Computed values

crystal, space group, method, remark, result
Al, Fm-3m, LAK, -, density of states within about 0.2 eV of the Fermi level 0.344 states/eV per atom; mean Fermi velocity 15.46 10⁵ m/s
hafnium tungsten oxide HfWO5, Amm2, PBE, doubtful, density of states within about 0.2 eV of the Fermi level 0.066 states/eV per atom